Task: estimate the r2SCAN result for Mg14MnSn (Amm2).
Answer: net magnetic moment μ 0.00 Bohr magnetons per atom

Q: What does r2SCAN+rVV10 give for monoclinic MnTaS$_4$ (manganese tantalum sulfide) (P2/m, monoclinic)?
A: The net magnetic moment μ is 0.64 Bohr magnetons per atom.